Calculated properties

amorphous InGaZnO4 surface at a coverage of 6.9 OH per nm², surface O atom (bonded to Ga, and to Zr of the adsorbate; 0.5 Å below the adsorbate-free surface's top heavy atom) beside the adsorbed product of the step O-Zr(NMe2)3* + H2O → O-Zr(NMe2)2(OH)* + HNMe2 (earlier: Zr(NMe2)4 binds at O-H and loses NMe2 as HNMe2), coverage = 0.86/nm2
functional: r2SCAN+rVV10
remark: one small patch, and a learned potential made the glass; the surface is metastable, as it has a lower form; the product may have lower forms
bond length d(O-Ga): 1.84 angstrom
distance from surface O to the bonded Zr atom of the adsorbate: 1.93 angstrom

amorphous In-Zn oxide (In:Zn = 1:1), O atom (bonded to 2 In and 2 Zn; 3.12 Å from the defect) at an O vacancy (charge 0; the missing O was bonded to 2 In and 2 Zn; nearest metals In at 1.7 Å, In at 2.0 Å, Zn at 2.1 Å, Zn at 2.5 Å and In at 3.6 Å)
functional: r²SCAN
remark: not checked against measurements; a learned potential made the glass; with the core hole its sign may differ
O 1s binding energy shift without final-state effects, relative to the O average in the defect-free film: 0.48 eV
initial-state contribution to the O 1s binding energy shift, referenced to the same atom with no defect present: 0.26 eV

hydroxylated (-111) surface of monoclinic ZrO2 (2.3 terminal OH/nm², 2.3 bridging OH/nm², 2.3 H2O/nm²), C atom (in C2H5Zn; bonded to 2 H, C and Zn) of the adsorbed product of the step O-H* + ZnEt2 → O-ZnEt* + C2H6, coverage = 0.75/nm2
functional: HSE06 ΔSCF on r2SCAN+rVV10 geometries
remark: not checked against measurements; the product may have lower forms
core-level C 1s binding-energy shift relative to C bonded to 2 H, C and Zn in gaseous ZnEt2: -0.97 eV

hydroxylated hexagonal La2O3(0001) surface at a coverage of 10.0 OH nm⁻², N atom (in C6H18N3Ti; bonded to 2 C and Ti; accepting an H bond from O; one of 3 alike) of the adsorbed product of the step O-H* + Ti(NMe2)4 → O-Ti(NMe2)3* + HNMe2, coverage = 0.83/nm2
functional: HSE06 ΔSCF on r2SCAN+rVV10 geometries
remark: not checked against measurements; one of several forms of this termination; the surface is metastable, as it has a lower form; the product may have lower forms; a little less sure, as it converged slowly
N 1s core-level shift with respect to N bound to 2 C and Ti in gaseous Ti(NMe2)4: -1.58 eV

a bilayer of MoSSe (Se-Mo-S from the bottom) on MoSSe (S-Mo-Se from the bottom) in AbA BcB stacking, under a vertical pressure of 1 GPa, sites lettered from the bottom, anions in capitals
functional: r2SCAN+rVV10
remark: not checked against measurements
d_int (distance between the layers' facing atomic planes): 3.184 angstrom
potential step (top vacuum minus bottom vacuum): -47.6 mV
rigid-layer shear (C) mode frequency: 20.4 cm^-1
ω_LBM (rigid layers): 36.9 cm^-1
valence band splitting at the K point (top two bands): 56 meV
interlayer electrostatic potential difference (top minus bottom, averaged over each layer's atoms): -44.7 mV

reaction SiH3N(CH3)2* → N(CH3)2* + SiH3* on Si-terminated PtSi(011) (axes b < a < c) precovered with 3.8 CH3 per nm², lateral cell area: 1.58 nm²
functional: harmonic transition-state theory on RPBE//rev-vdW-DF2
remark: any barrier to entering the layer is left out; may be too fast, as any rise to the separated fragments isn't counted
base-10 logarithm of the reaction probability per incident gas molecule at 300 °C, if not blocked by the layer: -13.5

cubic indium(III) oxide, (N_O + Zn_In) complex, charge +1, spin 1/2, on the In site with 6 O at a mean 2.19 Å, about C1 symmetry, nucleus: Zn with 5 O at 2.02 to 2.15 Å, part of the defect, 2.34 Å from the atom with the most spin
functional: PBEsol on HSE06 geometries
eQV_zz/h (⁶⁷Zn): 25.8 MHz
site spin magnetisation (Voronoi-cell integration): 0.025 electrons

HZO [Pc], (Al_Zr + H_i) complex, spin magnetic moments of 1 and 0 μB in charge states +1 and 0, respectively
functional: HISS
remark: the same atoms are lower as another defect; such values missed their lab check
vertical luminescence energy for conduction-band electron capture, initial defect charge +1: 3.90 eV

Si(100)-(2×1) surface with all dimers doubly occupied by F (one per dimer atom), one impact of a neutral 25 eV F atom, perpendicular incidence, target point 0.1 Å from the highest Si, line 0.59 Å from F lying 1.5 Å above the top and 0.10 Å from Si lying at the top, substrate at 0 K, depth zero at the host's highest atom and negative above it
functional: r2SCAN molecular dynamics
remark: one trajectory, not a mean
projectile depth in the 24.9 fs snapshot: -1.46 angstrom
projectile depth in the 30.9 fs snapshot: -1.04 angstrom
projectile depth in the 85 fs snapshot: -0.08 angstrom
projectile depth in the 160 fs snapshot: -1.04 angstrom
projectile depth in the 329.3 fs snapshot: -1.37 angstrom
projectile depth in the 445.1 fs snapshot: -0.27 angstrom

amorphous In-Ga-O with In:Ga = 2:1, O atom (bonded to 2 In and 1 Ga; 2.97 Å from the defect) at interstitial H (charge -1; as a hydroxyl; nearest metals In at 2.6 Å, In at 2.8 Å, In at 2.8 Å, In at 2.8 Å and Ga at 2.8 Å)
functional: LAK on r2SCAN geometries
remark: such values missed their lab check; a learned potential made the glass; metals trap two of the electrons, and in HSE06 such forms are almost never as stable as charge +1; includes a lasting rearrangement of the glass; the sign means little, as η is near 1
¹⁷O QCC (C_Q): 3.18 MHz

dititanium nitride [P42/mnm], anti-rutile-type structure, in tension along [001], other stresses relaxed
functional: GGA-PBEsol
Cauchy stress at 1% tensile strain: 4.02 GPa
Cauchy stress at 2.5% tensile strain: 9.56 GPa
Cauchy stress at 5% tensile strain: 17.6 GPa
Cauchy stress at 7.5% tensile strain: 23.8 GPa
Cauchy stress at 10% tensile strain: 28.7 GPa
Cauchy stress at 12.5% tensile strain: 32.7 GPa

α-Al2O3 (0001) (hydroxylated, bridging OH: 15.3 nm⁻²), Co atom (in C2CoO2; bonded to 2 C, and to 2 O of the surface) of the adsorbed product of the step O-H* + CoCp(CO)2 → O-Co(CO)2* + CpH, coverage = 0.73/nm2
functional: r2SCAN on r2SCAN+rVV10 geometries
remark: the product may have lower forms
Bader charge on Co in the ground state: 0.80 e

wurtzite AlN co-doped with Zn (8.33% of cation sites) and Hf (8.33% of cation sites), (0001) film under +3% biaxial strain, one quasirandom Al40Zn4Hf4N48 supercell, lowest of the unconstrained polarization-reversal paths found, 48 f.u. reversed
functional: r²SCAN
remark: not checked against measurements
ferroelectric switching energy barrier: 68.4 meV per formula unit

diamond (carbon), Cr_C, spin magnetic moments of 2 and 1 μB in charge states 0 and -1, respectively
functional: DD-r2SCAN
acceptor ionization energy (-/0): 4.33 eV
acceptor level (-/0) below Ec: 1.25 eV

adsorbed SiH3 on Ir(111) with preadsorbed Cl at 7.8 atoms/nm², lateral cell area: 1.03 nm²
functional: optB88-vdW//rev-vdW-DF2
remark: the same calculation in rev-vdW-DF2 missed its lab check on clean surfaces; a bond is so stretched that an adsorbate may be little more than its pieces; the layer rearranges into a higher form than its reference, and a lower one may exist; an adsorbed state may be short-lived; the search may have missed a lower arrangement of the layer
formation energy relative to SiH4(g) and H2(g): -1.21 eV

F/Si0.5Ge0.5(100)-(2×1) at a coverage of one F on each dimer atom, etch step (*Si)GeF3 + HF(g) → *SiH + GeF4(g) (HF breaking the last Ge-Si back bond; once the site has reacted with 2 F2), at the Ge that starts bonded to F at 1.70, F at 1.76, F at 1.76, F at 2.27 and Si at 2.37 Å, whose 2.37 Å bond breaks, 1.22 nm² cell
functional: RPBE//r2SCAN+rVV10
remark: not checked against measurements; may include the relief of strain in an etched pit; one random arrangement of the alloy; other bonds change too
reaction energy from separated reactants to separated products: -0.70 eV
ΔE (separated reactants → adsorbed products): -0.43 eV
desorption energy E_des of the volatile product: -0.26 eV

TS of the protolysis Ti(NH2)2Br2(g) + NH3(g) → Ti(NH2)3Br(g) + HBr(g), singlet pathway
functional: ωB97X-D3(BJ)
forming H–Br bond length: 1.54 angstrom
Mayer bond order of the forming H-Br bond: 0.78

unmodified platinum (111), ordered monolayer of the phosphonic acid C11H26NO3P (R-PO(OH)2 → RPO3H* + ½ H2, R = 11-aminoundecyl)
functional: optB88-vdW on rev-vdW-DF2 geometries
remark: this kind of calculation missed its lab check; at one density or more, includes a rearrangement of the surface
molecular areal density of lowest energy per molecule (candidates 3.75, 4.28 and 5): 3.75 molecules/nm²

As on Ga's site near the interface of HfO2 on GaAs(110), 7.1 Å into the GaAs from interface 2, the lower (110) face of GaAs against HfO2, at a site bonded to 4 As, Fermi level at the VBM of GaAs, against grey As and α-Ga
functional: HISS
remark: one site in one model; a hybrid's energy for a metal is a doubtful reference; not checked against measurements
E^f (q = +2): 1.32 eV
E^f (q = +1): 1.89 eV
E^f (q = 0): 2.87 eV
E^f (q = -1): 4.66 eV
E^f (q = -2): 6.24 eV

gas-phase ligand-exchange reaction GeCl4 + In(CH3)3 → GeCl3CH3 + In(CH3)2Cl
functional: transition-state theory with Eckart tunneling on ωB97M-V//ωB97X-D3(BJ)
remark: not checked against measurements
log10 of the reaction efficiency k/k_coll at 100 °C in the high-pressure limit: -15.6
log10 of the reaction efficiency k/k_coll at 200 °C in the high-pressure limit: -13.6
log10 of the reaction efficiency k/k_coll at 300 °C in the high-pressure limit: -12.3
log10 of the reaction efficiency k/k_coll at 400 °C in the high-pressure limit: -11.3

interfacial Re in the Cu(111)/Ta-TaN(0001) coincidence interface (Ta-terminated TaN, WC structure type), Γ = 1/0.66 atoms/nm², 4:3 interface supercell, twisted by 30°, TaN lattice strained -0.6% and -0.6%
functional: GGA-PBEsol
remark: not checked against measurements; an idealized interface, with no sites tried inside the TaN
energy change on moving the solute from a substitutional site in bulk Cu to the most stable segregation site: -1.28 eV

gas-phase dissociative ionization e⁻ + Te(OH)(OtBu) → Te(OH) + OtBu⁺ (rearranged) + 2 e⁻
functional: r2SCAN-D4//ωB97X-D3(BJ)
remark: not checked against measurements
thermodynamic energy threshold E_thr at 0 K: 8.24 eV

(101)-oriented alpha-cristobalite SiO2 with a silanol number of 4.9 OH/nm2 (all single silanols), reaction Mg-O-H* + GaMe3 → Mg-O-GaMe2* + CH4 (next cycle's ligand exchange; following O-H* + MgCp2 → O-Mg(C5H5)* + CpH and then O-Mg(C5H5)* + H2O → O-Mg(OH)* + CpH; the grafted Mg is bonded to two O and one OH of the surface), lateral cell size 1.63 nm²
functional: HSE06-D3(BJ)//r2SCAN+rVV10
remark: not checked against measurements; the starting surface has a lower form
reactant Ead (negative for exothermic adsorption): -1.28 eV
reaction energy from separated reactants to separated products: -1.20 eV
energy of the adsorbed products relative to the separated reactants, prior to desorption: -1.30 eV
E_des of the gas-phase product: 0.10 eV

a 4-layer stack of BN in Ab Bc Ca Ac stacking, sites lettered from the bottom, anions in capitals
functional: optB86b-vdW
remark: not checked against measurements; this method probably binds layers somewhat too strongly
per-interface interlayer cohesive energy: 25.25 meV/Å^2

Si3N4/GaN system (polar GaN orientations), N atom (bonded to 1 H at 1.04 Å, 1 N at 1.52 Å and 2 Si at 1.93 to 1.96 Å; 1.5 Å from the defect's centre; 2.2 Å into the amorphous Si3N4 from the interface at the Ga face (0001) of GaN) at an N dangling bond (backed by two Si and one Ga) (charge +1; 1.4 Å into the amorphous Si3N4 from the interface at the Ga face (0001) of GaN) in a stack
functional: r2SCAN ΔSCF on HSE06 geometries
remark: atoms' shifts narrowly missed their lab check; one small model of the interface; includes this model's interface dipole
N 1s CLS vs. the mean BE in the defect-free GaN interior: 3.73 eV

the reaction SiH3N(CH3)2* → N(CH3)2* + SiH3* on Si-terminated CoSi2(111) precovered with 3.4 acac per nm², 1.49 nm² cell, acac: acetylacetonate
functional: rev-vdW-DF2
remark: this method missed its lab check on clean surfaces' barriers; the surface itself rearranges; the layer rearranges into a lower form than its reference; an adsorbed state may be short-lived; it may split as it lands; the layer has a lower arrangement that the search missed; counts from the reactant's rearranged layer; the top may be too high, as its layer is in a higher form than the reactant's
ETS − EIS, with the adsorbed reactant as initial state: 1.61 eV

Al2O3 on the Ga-terminated (001) face of GaSb, O atom (bonded to 1 Al at 1.81 Å and 2 Ga at 1.89 to 1.95 Å; 0.5 Å into the amorphous Al2O3 from the interface) in a stack
functional: HSE
remark: one small model of the interface
ground-state intrinsic atomic orbital (IAO) charge on the oxygen atom: -0.79 e

alpha-arsenic tritelluride, K_i
functional: r2SCAN+rVV10
remark: this charge state isn't settled
shortest K–As bond length, q = +1: 2.92 angstrom

unpassivated Ge(111)-2×2 surface with germanium adatoms, reaction GeCl4(g) → GeCl3* + Cl* (dissociative adsorption; GeCl3 goes to the Ge rest atom and Cl to the Ge adatom) at an adatom and the nearest rest atom (bare Ge and bare Ge), lateral cell area of 1.66 nm²
functional: rev-vdW-DF2//r2SCAN+rVV10
remark: not checked against measurements
pre-reaction adsorption energy, negative when bound: -0.50 eV
energy change on going from the separated reactants to the product: -1.76 eV

monoclinic hafnia [P21/c], (Ca_Hf + Cu_i) complex, charge +2, spin 1/2, about C1 symmetry, nucleus: Ca with 7 O at 2.18 to 2.39 Å and 1 Cu at 2.56 Å, part of the defect, 2.37 Å from the atom with the most spin
functional: HSE
CQ(⁴³Ca): -2.51 MHz
quadrupole asymmetry parameter: 0.44
site spin magnetisation (Voronoi-cell integration): 0.007 electrons
s contribution to the site's PAW-sphere spin magnetisation: 0.001 electrons
spin-up minus spin-down p occupation in the atom's PAW sphere: 0.002 electrons
integrated d spin density inside the atomic PAW sphere: 0.003 electrons

tetragonal-phase Hf0.5Zr0.5O2 with space group P42/nmc, film constrained in plane to the (011) net of the polar phase, biaxially strained by -2%, own lowest-energy orientation, alloy modeled by one Hf16Zr16O64 SQS
functional: r2SCAN+rVV10
remark: this method missed its lab check
energy relative to the polar o-phase (Pca2_1) film: 38.8 meV per formula unit

protonolysis reaction Ru(OH)2Cl2(g) + H2O(g) → Ru(OH)3Cl(g) + HCl(g)
functional: ωB97M-V//ωB97X-D3(BJ)
remark: this method missed its lab check on transition metals' reaction enthalpies
reaction enthalpy ΔHr (298 K): 13.1 kJ mol⁻¹
ΔGr at 1 bar and 100 °C: 21.1 kJ mol⁻¹
ΔGr at 1 bar and 200 °C: 23.1 kJ mol⁻¹
ΔGr at 1 bar and 300 °C: 25.0 kJ mol⁻¹
ΔGr at 1 bar and 400 °C: 26.9 kJ mol⁻¹